extra Ru atom in phosphosilicate glass with one P to eight Si, q = +2, ensemble mean over amorphous models, lowest-energy site in each | DFT (r2SCAN) (remark: the glass is a bond-switching model) | Bader charge of Ru: 1.36 e | total magnetization: 4 Bohr magnetons
amorphous oxide with a metal composition of In:Ga:Zn = 1:1:2, O atom (bonded to 2 In, 1 Ga and 1 Zn at 1.87 to 2.44 Å), pristine structure from quench run 5 | r2SCAN with semicore states (remark: such values missed their lab check; a learned potential made the glass) | ¹⁷O NMR quadrupolar coupling parameter C_Q: 4.78 MHz
reaction Ru(PhEt)(chd)* → Ru(chd)* + PhEt* on Ru(0001) precovered with 0.6 PhEt per nm², 1.59 nm² cell, PhEt: ethylbenzene, chd: 1,3-cyclohexadiene | harmonic transition-state theory on optB88-vdW//rev-vdW-DF2 (remark: the same calculation in rev-vdW-DF2 missed its lab check on clean surfaces' barriers; any barrier to entering the layer is left out; DFT didn't follow the whole path; may be too fast, as any rise to the separated fragments isn't counted) | log10(sr) at 300 °C, with sr the reactive sticking coefficient without blocking by the layer: 0.0
second transition state in the aqueous cleavage of the Si-N bond of Si(NH2)(OH)2-N(SiH3)2 (a cluster model of silicon nitride) by F⁻, 3 further explicit waters, etchant at 1 mol/L, associative path; at this point: Si-N breaks | ωB97M-V/SMD//B3LYP-D4 | Si-N WBO (bond to leaving group): 0.21 | IAO-derived charge of the silicon center: 1.88 e | leaving N atom charge (IAO): -1.36 e
MoOBr2 adsorbed on Si-terminated Mo3Si(110) | RPBE//rev-vdW-DF2 (remark: the same calculation in rev-vdW-DF2 missed its lab check) | ΔE_ads (negative for stable adsorption): -2.37 eV | ΔEf [Mo(s), HBr(g), H₂O(g), H₂(g) reference]: -1.96 eV
AlCl2 adsorbed on Al-terminated Al3Ti(110) | optB88-vdW//rev-vdW-DF2 (remark: the same calculation in rev-vdW-DF2 missed its lab check) | formation energy E_f with respect to solid aluminum and gaseous HCl and H₂: -3.62 eV
a shorted capacitor of polar (Pca21) Hf0.5Zr0.5O2 (111) between Ru(0001) electrodes, 8 cation planes thick, ordered alloy, hcp Ru strained to fit the film, abrupt single-domain model, polarization counted from cubic fluorite, planes counted from the interface that the polarization points away from | r2SCAN+rVV10 (remark: not checked against measurements) | mean net Bader charge on the cations of cation layer 7: 2.67 e | mean net Bader charge on the cations of cation layer 8: 2.52 e
amorphous indium zinc oxide with an atomic In:Zn ratio of 1:3, O atom (neighbours Zn at 1.89 Å (which has 4 O), Zn at 1.98 Å (5 O), In at 2.13 Å (6 O), In at 2.22 Å (4 O); 3.19 Å from the defect) at an O vacancy (charge 0; the missing O was bonded to 2 In and 2 Zn; nearest metals Zn at 1.5 Å, In at 1.9 Å, In at 2.4 Å, Zn at 2.6 Å and Zn at 3.0 Å) | LAK on r2SCAN geometries (remark: such values missed their lab check; a learned potential made the glass; it may ionize in a larger cell; includes a lasting rearrangement of the glass; the sign means little, as η is near 1) | ¹⁷O NMR quadrupolar coupling parameter C_Q: 2.35 MHz | EFG tensor asymmetry: 0.90
the gas-phase dissociation SiCl3I → SiCl3 + I | B2GP-PLYP-D3(BJ)//ωB97X-D3(BJ) (remark: not checked against measurements) | BDE(0 K): 3.07 eV
Si dangling bond (backed by two Si and one Ge) with added F near the interface of SiO2 on Si0.75Ge0.25(110) strained to Si, z = 0.9 Å into Si₀.₇₅Ge₀.₂₅, with z = 0 at interface 2 | HISS (remark: one site in one model; the site was built around H, so may be tight; a lower structure may be missing; not checked against measurements) | reaction energy ΔE of passivation by atom exchange with F₂ molecules, for a Fermi level in the middle of the Si₀.₇₅Ge₀.₂₅ band gap (ΔE < 0 if exothermic): -4.78 eV | passivation reaction energy (negative if exothermic) from HF, releasing 1/2 H2 (Fermi level at mid-gap of Si0.75Ge0.25): -1.74 eV
SiF₃N(CH₃)₂ adspecies on the Si-terminated (011) surface of IrSi (cell axes b < a < c) | rev-vdW-DF2 | change in zero-point vibrational energy (ZPVE) upon adsorption: 0.04 eV | net adsorbate charge (Bader partitioning of the electron density): -0.05 e | work function change upon adsorption at one adsorbate per 1.57 nm²: -0.67 eV | largest harmonic frequency of the adsorbed species: 3032 cm-1
gaseous Si2H6, name: disilane | PBE0-D3(BJ)//ωB97X-D3(BJ) (remark: not checked against measurements; the ion is at best metastable) | EA_adiab: -0.41 eV | negative-ion vertical detachment energy: 0.73 eV
film of SiO₂ on (001) Si₀.₅Ge₀.₅ fully strained to Si, O atom (bonded to 2 Si at 1.61 to 1.63 Å with an angle of 167°; 1.6 Å from the defect's centre; 0.4 Å into the amorphous SiO2 from the interface) at a Si dangling bond (backed by one Ge, one O and one Si) (charge 0; spin moment 1 μB; 0.7 Å into the Si0.5Ge0.5 from the interface) in a stack | r2SCAN ΔSCF on HSE06 geometries (remark: atoms' shifts narrowly missed their lab check; one small model of the interface; the alloy is an ordered stand-in; the mean of any spin-split line) | O 1s CLS vs. the same atom with the defect absent: -0.05 eV
amorphous oxide with a metal composition of In:Ga:Zn = 3:1:2, 36 In atoms, pristine structure from quench run 1 | HSE06 on r2SCAN geometries (remark: such values missed their lab check, which had only other elements; a learned potential made the glass) | mean absolute ¹¹⁵In NQCC (C_Q) over all In nuclei: 227 MHz | mean absolute ¹¹⁵In quadrupolar coupling constant C_Q over the 19 sites coordinated by 5 O atoms: 237 MHz | mean absolute ¹¹⁵In quadrupolar coupling constant C_Q over the 15 sites coordinated by 6 O atoms: 205 MHz
freestanding GaS monolayer with one S vacancy | r2SCAN+rVV10 (remark: not checked against measurements) | formation energy in the 0 charge state from α-S: 3.02 eV | formation energy at q = 0 under gallium-rich conditions: 1.56 eV | formation energy at q = 0 under sulfur-rich conditions: 3.02 eV
SiC [F4̄3m], (110) antiphase domain boundary with a lateral shift, with an in-plane translation away from the ideal structure | PBEsol on r2SCAN geometries (remark: not checked against measurements) | planar fault energy: 1644 mJ/m²
InF(OH)⁺ + F + 2e⁻ channel in electron ionization of gaseous InF₂(OH) | CCSD(T)//ωB97X-D3(BJ) (remark: not checked against measurements) | Eth (thermochemical, 0 K): 12.86 eV
W₃CoB₃ [Cmcm], r2SCAN-relaxed structure, a < b < c | r2SCAN + spin-orbit coupling | ρ₀λ product along a (constant mean free path approximation): 22.1 ×10⁻¹⁶ Ω m² | (ρ₀λ)_b, constant mean free path: 30.0 ×10⁻¹⁶ Ω m² | ρλ along the c axis at constant λ: 19.0 ×10⁻¹⁶ Ω m² | constant-mean-free-path ρλ (harmonic mean over the three principal axes): 22.8 ×10⁻¹⁶ Ω m²
gas-phase fragmentation of Cu(NH₂) into atomic copper and NH₂ | CCSD(T)//ωB97X-D3(BJ) (remark: not checked against measurements) | BDE(0 K): 2.65 eV
gas-phase fragmentation [Ir(SiH₃)(CO)₃]⁺ → [Ir(SiH₃)(CO)₂]⁺ + CO | ωB97M-V//ωB97X-D3(BJ) (remark: not checked against measurements) | ΔE_diss(0 K): 1.29 eV
gaseous NbOBr⁻, quartet, anion of: bromooxoniobium | ωB97X-D3(BJ) | harm. freq. (mode 1/3, ascending): 112 cm-1 | harm. freq. (mode 2/3, ascending): 228 cm-1 | harm. freq. (mode 3/3, ascending): 954 cm-1
gaseous ZrBr4⁻, doublet, anion of: zirconium tetrabromide | ωB97X-D3(BJ) | Hirshfeld charge of the zirconium atom: 0.28 e | Hirshfeld partial charge on each bromine atom: -0.32 e | Hirshfeld spin density on Zr: 0.82 | Hirshfeld spin on each Br: 0.04
2×1-reconstructed Si(001), otherwise H-terminated, reaction SiH3CH3(g) → SiH3* + CH3* (dissociative adsorption; SiH3 goes to the Ge atom and CH3 to the Si atom) at neighbouring atoms of two dimers in one row (bare Si and bare Ge), in-plane supercell area 2.36 nm² | RPBE//r2SCAN+rVV10 (remark: r2SCAN+rVV10 missed its lab check on barriers) | Ea (relative to the adsorbed state): 1.10 eV | transition-state energy relative to the separated reactants: 1.09 eV | Ea,rev: 2.82 eV
pristine free-standing h-BN monolayer with one Se atom on its surface | HSE06-D3(BJ) on r2SCAN+rVV10 geometries (remark: r2SCAN+rVV10 missed the one such barrier measured; bonds of the sheet break open; partly strain, at r2SCAN+rVV10's lattice constant) | energy at the permeation saddle point (free-atom limit taken as zero): 7.62 eV